ordered Ga₀.₂₅Al₀.₇₅P₀.₂₅Sb₀.₇₅ (space group Pm, monoclinic) | r2SCAN | mean electron mass: 0.25 m_e